crystal; symmetry; functional; remark; ΔH_f [eV atom⁻¹]; experiment
In2GaAl3As6; P3m1; PBEsol; -; -0.30; -
In2GaBP3Sb; Amm2; TM; doubtful: the cell isn't fully relaxed; 0.00; -
HgPb₄S₅; R-3m; LDA; -; -0.63; -
La₂GaCoO₆; R-3; PBEsol; -; -2.54; -
Hg4STe3; P3m1; LDA; -; -0.14; -
MgGa₂SiN₄; I-42m; PBEsol; -; -0.90; -
Ge₄S₇O; P1; r²SCAN; -; -0.50; -
Ge₃Pb₂C₃; Fmm2; MS2; -; 1.00; -
Sc₄Ir₂Cu; R-3m; BEEF-vdW; -; -0.72; -
ordered Hf₀.₅Zr₀.₅Co₂; F-43m; vdW-DF; -; -0.34; -
Ag2HgGeS3Te; Cm; r²SCAN-L; -; -0.22; -
BaAu₂Ge₂; I4/mmm; PET-OMat-S (machine-learned potential); -; -0.51; -
CaLuTeSe; R3m; r²SCAN; -; -1.80; -
LaMnSi; P4/nmm; LDA; doubtful: it includes the strain energy of another functional's geometry; -0.42; -
SbSeI; P6₃mc; PET-OMat-S+D3(BJ) (machine-learned potential); -; -0.45; SbSeI (Pnma): formation enthalpy -22.3 kcal/mol (vapour pressure measurement)
ordered ZnSe₀.₂₅S₀.₇₅; P-43m; r²SCAN; -; -0.94; -
NaSnH; P2₁/m; MACE-MPA-0 (machine-learned potential); -; -0.13; -
ordered Al₀.₅Ga₀.₅SiO₃; P31m; r²SCAN+D3(BJ)-ATM; -; -2.66; -
LaSnN; P4/nmm; r²SCAN; -; -0.77; -
LaNi₂BiC; Cmcm; LDA; doubtful: it includes the strain energy of another functional's geometry; -0.19; -
HfNbN; Pmn2₁; SOGGA; -; -1.28; -
ordered Cd₀.₅Hg₀.₅S₀.₂₅Se₀.₇₅; P3m1; HSE06; -; -0.53; -
Li2SbTe; Amm2; r²SCAN; -; -0.50; -
Rh₂IrAl₃; P4/mmm; r²SCAN; -; -1.13; -